| Compound | Symmetry | System | Method | Remark | Result |
|---|---|---|---|---|---|
| hexagonal Au3Ag3Al2 | P-62m, No. 189 | neutral gold on the silver site (AuAg), 24-atom supercell | PBEsol | - | electronic density of states near the Fermi level (within about 0.4 eV) 0.217 states/eV per atom |
| Ru15Rh | Amm2 | - | r2SCAN | - | electronic density of states near the Fermi level (within about 0.4 eV) 0.797 states/eV per atom |
| rhombohedral PtPd3In4 | R-3m, No. 166 | neutral palladium monovacancy (VPd) (8-fold site), 32-atom supercell | r²SCAN+SOC | - | electronic density of states near the Fermi level (within about 0.4 eV) 0.357 states/eV per atom |
| triclinic Hf3Zr9Mo3C13F2 | P1, No. 1 | dopants on nearby sites | r2SCAN | - | electronic density of states near the Fermi level (within about 0.4 eV) 0.321 states/eV per atom |
| Ti2ZnN MAX phase | - | boron incorporated on the nitrogen sublattice (BN), on 1 of 8 sublattice sites | r²SCAN+SOC | - | electronic density of states near the Fermi level (within about 0.4 eV) 0.517 states/eV per atom |
| hexagonal ordered NbS0.5Se1.5 | P-6m2, No. 187 | neutral selenium monovacancy (VSe) (site 3 of 3), 36-atom supercell | vdW-DF-C09 | - | electronic density of states near the Fermi level (within about 0.4 eV) 0.732 states/eV per atom |
| monoclinic PdRh4Pt3Ag4 | Cm, No. 8 | - | HSE06 | - | electronic density of states near the Fermi level (within about 0.4 eV) 0.784 states/eV per atom; alloy formation enthalpy from the P2/m parent compounds RhPtAg and PdRhAg -5.951 meV/atom |
| SnGe7 | Imm2 | neutral Ge vacancy (site 5 of 7), 32-atom cell | PBEsol | - | electronic density of states near the Fermi level (within about 0.4 eV) 0.224 states/eV per atom |
| tetragonal ordered NbW0.25Mo0.75 | P4/mmm, No. 123 | tantalum incorporated on the molybdenum sublattice (TaMo) (site 1 of 2), on 1 of 12 sublattice sites | HISS | - | electronic density of states near the Fermi level (within about 0.4 eV) 0.668 states/eV per atom |
| ZrW2CrMo2N6 | P312 | - | LDA | - | electronic density of states near the Fermi level (within about 0.4 eV) 0.491 states/eV per atom |
| monoclinic Zr2S3 | C2/m, No. 12 | neutral sulfur monovacancy (VS) (site 2 of 2), 30-atom supercell | HSE06 | - | electronic density of states near the Fermi level (within about 0.4 eV) 0.292 states/eV per atom |
| cubic Co7Cu | Fm-3m, No. 225 | neutral cobalt on the copper site (CoCu), 32-atom supercell | mBEEF | - | electronic density of states near the Fermi level (within about 0.4 eV) 0.775 states/eV per atom; spin polarization P close to the Fermi level -66.97 %; net spin magnetic moment per cell 51.87 μ_B; highest spin magnetic moment among all atomic sites 1.848 μ_B |
| tetragonal Sr2AgZn | P4/mmm, No. 123 | neutral silver monovacancy (VAg), 32-atom supercell | PBEsol | - | electronic density of states near the Fermi level (within about 0.4 eV) 0.735 states/eV per atom |
| NiAs-type SnCu | - | - | r2SCAN | - | electronic density of states near the Fermi level (within about 0.4 eV) 0.308 states/eV per atom |
| tetragonal BaRh2B2 | I4/mmm, No. 139 | neutral boron monovacancy (VB), 25-atom supercell | PBEsol | - | electronic density of states near the Fermi level (within about 0.4 eV) 0.383 states/eV per atom |
| triclinic YNi3Cu9 | P-1, No. 2 | manganese incorporated on the copper sublattice (MnCu) (next to 10 Cu, 3 Ni and 1 Y), on 1 of 18 sublattice sites | r²SCAN+rVV10 | - | electronic density of states near the Fermi level (within about 0.4 eV) 0.495 states/eV per atom; spin polarization P close to the Fermi level -8.00 %; net spin magnetic moment per cell 4.454 μ_B; highest spin magnetic moment among all atomic sites 3.896 μ_B |
| monoclinic CaAuZn3 | C2/c, No. 15 | indium incorporated on the gold sublattice (InAu), on 1 of 6 sublattice sites | vdW-DF2 | - | electronic density of states near the Fermi level (within about 0.4 eV) 0.459 states/eV per atom |
| Ca5Ir3O12 | P-62m | - | LDA | - | electronic density of states near the Fermi level (within about 0.4 eV) 0.545 states/eV per atom |
| orthorhombic ordered In4.5Ga0.5Pb | Pmmm, No. 47 | - | r2SCAN | doubtful: the k-mesh, or the interpolation on it, may be too coarse | electronic density of states near the Fermi level (within about 0.4 eV) 0.382 states/eV per atom |
| tetragonal GaSn2Sb | I-42d, No. 122 | - | r²SCAN+rVV10 | - | electronic density of states near the Fermi level (within about 0.4 eV) 0.063 states/eV per atom |
| Zr2TaSe6 | - | neutral Ta-on-Zr antisite in a sheet, 36-atom cell | r2SCAN | - | electronic density of states near the Fermi level (within about 0.4 eV) 0.387 states/eV per atom |
| monoclinic Fe6CoPtNi4 | Cm, No. 8 | - | HSE06 | - | electronic density of states near the Fermi level (within about 0.4 eV) 0.384 states/eV per atom; spin polarization P close to the Fermi level -43.87 %; highest spin magnetic moment among all atomic sites 3.381 μ_B |
| orthorhombic Mg6ZnGa | Fmmm, No. 69 | tin incorporated on the magnesium sublattice (SnMg) (next to 2 Ga, 8 Mg and 2 Zn), on 1 of 24 sublattice sites | SG4 | - | electronic density of states near the Fermi level (within about 0.4 eV) 0.392 states/eV per atom |
| tetragonal HfZrSn | P4/nmm, No. 129 | - | r²SCAN-L | - | electronic density of states near the Fermi level (within about 0.4 eV) 0.800 states/eV per atom |